[r2SCAN+rVV10] F-covered Mo(100) at a coverage of 2.5 F atoms/nm², starting from the clean surface, reaction 1/2 F2(g) → F(surface), 0.79 nm² surface cell (remark: this method missed its lab check; a rebuilt layer, which a real surface needn't reach; r2SCAN+rVV10's magnetism here may be an artefact): average ΔE of reaction over the coverage range from zero to the present coverage = -4.57 eV, avg. reaction energy, initial coverage 1.3 nm⁻², final coverage as stated = -4.53 eV
[rev-vdW-DF2//r2SCAN+rVV10] MgO(100), starting from the clean surface, with 2.8 O per nm² each exchanged for 2 F, reaction O(surface) + F2(g) → 2 F(surface) + 1/2 O2(g), 1.41 nm² surface cell (remark: not checked against measurements; a rebuilt layer, which a real surface needn't reach): average ΔE of reaction over the coverage range from zero to the present coverage = -4.99 eV
[RPBE//r2SCAN+rVV10] F-covered Al(111) at a coverage of 7.3 F atoms/nm², starting from the clean surface, reaction F(g) → F(surface), 0.83 nm² surface cell (remark: r2SCAN+rVV10 missed its lab check; a rebuilt layer, which a real surface needn't reach): average ΔE of reaction over the coverage range from zero to the present coverage = -5.06 eV
[r2SCAN+rVV10] S-covered Ir(111) at a coverage of 11.8 S atoms/nm², starting from the clean surface, reaction 1/2 S2(g) → S(surface), 0.76 nm² surface cell (remark: this method missed its lab check; a rebuilt layer, which a real surface needn't reach): average ΔE of reaction over the coverage range from zero to the present coverage = -1.91 eV, avg. reaction energy, initial coverage 7.9 nm⁻², final coverage as stated = -0.54 eV
[HSE06//r2SCAN+rVV10] initially bare Si0.5Ge0.5(100), with buckled dimers (p(2×2)), after adsorbing 8.2 Br per nm², reaction 1/2 Br2(g) → Br(surface), 1.23 nm² surface cell (remark: r2SCAN+rVV10 missed its lab check on metals; a rebuilt layer, which a real surface needn't reach; one random arrangement of the alloy): average ΔE of reaction over the coverage range from zero to the present coverage = -1.66 eV, avg. reaction energy, initial coverage 6.5 nm⁻², final coverage as stated = -0.33 eV
[r2SCAN+rVV10] initially bare amorphous HfO2, after replacing 10.0 O per nm² by 2 F each, reaction O(surface) + 2 HF(g) → 2 F(surface) + H2O(g), 1.20 nm² cell (remark: not checked against measurements; a rebuilt layer, which a real surface needn't reach; one patch of a glass that a learned potential made; the slab may be too thin): average ΔE of reaction over the coverage range from zero to the present coverage = -1.81 eV, avg. reaction energy, initial coverage 7.5 nm⁻², final coverage as stated = -1.38 eV
[rev-vdW-DF2//r2SCAN+rVV10] β-Si3N4(0001) terminated by 6.0 OH and 6.0 NH per nm², after substitution of 0.7 OH per nm² by Cl, reaction OH(surface) + HCl(g) → Cl(surface) + H2O(g), 1.50 nm² surface cell (remark: not checked against measurements; the starting surface has a lower form): average ΔE of reaction over the coverage range from zero to the present coverage = 0.29 eV
[RPBE//r2SCAN+rVV10] rearranged bare (010)-oriented beta-Ga2O3 surface after adsorbing 14.6 × 10¹⁴ H atoms/cm², reaction 1/2 H2(g) → H(surface), 1.37 nm² surface cell (remark: not checked against measurements; a rebuilt layer, which a real surface needn't reach): average ΔE of reaction over the coverage range from zero to the present coverage = -0.20 eV, avg. reaction energy, initial coverage 10.2 nm⁻², final coverage as stated = 0.03 eV
[RPBE//r2SCAN+rVV10] initially bare cubic TaN(100), after replacing 10.4 N per nm² by O, reaction N(surface) + 1/2 O2(g) → O(surface) + 1/2 N2(g), 0.77 nm² surface cell (remark: not checked against measurements; a rebuilt layer, which a real surface needn't reach; the starting surface has a lower form): average ΔE of reaction over the coverage range from zero to the present coverage = -2.86 eV
[rev-vdW-DF2//r2SCAN+rVV10] Ge(100) slab with O surface coverage of 9.4 atoms per square nanometre, built from the bare p(2×2) surface with buckled dimers, reaction 1/2 O2(g) → O(surface), 1.28 nm² surface cell (remark: r2SCAN+rVV10 missed its lab check on metals; a rebuilt layer, which a real surface needn't reach): average ΔE of reaction over the coverage range from zero to the present coverage = -2.70 eV, avg. reaction energy, initial coverage 6.2 nm⁻², final coverage as stated = -2.78 eV
[r2SCAN+rVV10] restructured amorphous InGaZnO4 bearing OH groups, of which 3.4 per nm² have been replaced with bromine, reaction OH(surface) + HBr(g) → Br(surface) + H2O(g), 1.16 nm² surface cell (remark: not checked against measurements; a rebuilt layer, which a real surface needn't reach; one patch of a glass that a learned potential made): average ΔE of reaction over the coverage range from zero to the present coverage = -0.82 eV, avg. reaction energy, initial coverage 1.7 nm⁻², final coverage as stated = -0.68 eV
[HSE06//r2SCAN+rVV10] Si(100) slab with F surface coverage of 6.8 atoms per square nanometre, built from the bare p(2×2) surface with buckled dimers, reaction 1/2 F2(g) → F(surface), 1.18 nm² surface cell (remark: r2SCAN+rVV10 missed its lab check on metals): average ΔE of reaction over the coverage range from zero to the present coverage = -4.78 eV, avg. reaction energy, initial coverage 5.1 nm⁻², final coverage as stated = -4.79 eV
[rev-vdW-DF2//r2SCAN+rVV10] S-covered Cu(111) at a coverage of 4.6 S atoms/nm², starting from the clean surface, reaction S(g) → S(surface), 0.66 nm² surface cell (remark: r2SCAN+rVV10 missed its lab check): average ΔE of reaction over the coverage range from zero to the present coverage = -4.44 eV
[RPBE//r2SCAN+rVV10] initially bare InP(110), after adsorbing 2.7 Cl per nm², reaction HCl(g) → Cl(surface) + 1/2 H2(g), 1.47 nm² cell (remark: r2SCAN+rVV10 missed its lab check on metals; a rebuilt layer, which a real surface needn't reach): average ΔE of reaction over the coverage range from zero to the present coverage = -0.54 eV
[rev-vdW-DF2//r2SCAN+rVV10] initially clean anatase TiO2(101) after adsorption of 2.6 HCl/nm², reaction HCl(g) → HCl(surface, split or whole), 1.16 nm² surface cell (remark: not checked against measurements): average ΔE of reaction over the coverage range from zero to the present coverage = -1.01 eV, avg. reaction energy, initial coverage 1.7 nm⁻², final coverage as stated = -1.06 eV
[RPBE//r2SCAN+rVV10] fluorinated wurtzite-phase ZnO(10-10) in a rearranged configuration carrying F, with O atoms replaced at an areal density of 0.7 nm⁻², each by 2 F, reaction O(surface) + 2 HF(g) → 2 F(surface) + H2O(g), 1.34 nm² surface cell (remark: not checked against measurements; a rebuilt layer, which a real surface needn't reach): average ΔE of reaction over the coverage range from zero to the present coverage = -0.63 eV
[rev-vdW-DF2//r2SCAN+rVV10] initially bare Pt(110), after adsorbing 2.3 Cl per nm², reaction HCl(g) → Cl(surface) + 1/2 H2(g), 0.87 nm² cell (remark: r2SCAN+rVV10 missed its lab check; its electronic state is in doubt; r2SCAN+rVV10's magnetism here may be an artefact): average ΔE of reaction over the coverage range from zero to the present coverage = -1.15 eV
[r2SCAN+rVV10] monolayer MoS2, after adsorbing 11.5 H per nm², reaction 1/2 H2(g) → H(surface), 1.40 nm² cell (remark: not checked against measurements; a rebuilt layer, which a real surface needn't reach): average ΔE of reaction over the coverage range from zero to the present coverage = 0.85 eV, avg. reaction energy, initial coverage 8.6 nm⁻², final coverage as stated = 0.72 eV
[RPBE//r2SCAN+rVV10] AlN(10-10) slab, initially bare, with H surface coverage of 4.3 atoms per square nanometre, reaction H(g) → H(surface), 0.93 nm² surface cell (remark: not checked against measurements): average ΔE of reaction over the coverage range from zero to the present coverage = -3.07 eV
[r2SCAN+rVV10] N-covered Ru(0001) at a coverage of 4.0 N atoms/nm², starting from the clean surface, reaction N(g) → N(surface), 0.76 nm² surface cell (remark: this method missed its lab check): average ΔE of reaction over the coverage range from zero to the present coverage = -6.04 eV
[r2SCAN+rVV10] F-covered W(110) at a coverage of 14.2 F atoms/nm², starting from the clean surface, reaction 1/2 F2(g) → F(surface), 0.85 nm² surface cell (remark: this method missed its lab check): average ΔE of reaction over the coverage range from zero to the present coverage = -4.16 eV, avg. reaction energy, initial coverage 10.6 nm⁻², final coverage as stated = -4.04 eV
[r2SCAN+rVV10] α-cristobalite SiO2(101) with 4.9 F per nm², after replacing 1.8 O per nm² by 2 F each, reaction O(surface) + F2(g) → 2 F(surface) + 1/2 O2(g), 1.63 nm² cell (remark: not checked against measurements): average ΔE of reaction over the coverage range from zero to the present coverage = -3.93 eV
[r2SCAN+rVV10] RuAl(110) slab, initially bare, with O surface coverage of 4.0 atoms per square nanometre, reaction H2O(g) → O(surface) + H2(g), 1.00 nm² surface cell (remark: this method missed its lab check; r2SCAN+rVV10's magnetism here may be an artefact; this coverage is unstable against its neighbours, or a lower structure was missed): average ΔE of reaction over the coverage range from zero to the present coverage = -0.81 eV
[r2SCAN+rVV10] GaN(0001) with 75% of the surface Ga atoms terminated by OH and 25% by H2O, after replacement of 5.7 OH/nm² with Br, reaction OH(surface) + 1/2 Br2(g) → Br(surface) + 1/2 O2(g) + 1/2 H2(g), 1.05 nm² surface cell (remark: not checked against measurements; a rebuilt layer, which a real surface needn't reach; the polar slab has an unscreened field; the starting surface has a lower form): average ΔE of reaction over the coverage range from zero to the present coverage = 1.43 eV
[HSE06//r2SCAN+rVV10] rearranged model of F-containing a-Al2O3 with O replaced at an areal density of 2.7 nm⁻² by 2 F per O, reaction O(surface) + 2 HF(g) → 2 F(surface) + H2O(g), 1.11 nm² surface cell (remark: not checked against measurements; one patch of a glass that a learned potential made): average ΔE of reaction over the coverage range from zero to the present coverage = -1.47 eV, avg. reaction energy, initial coverage 1.8 nm⁻², final coverage as stated = -1.58 eV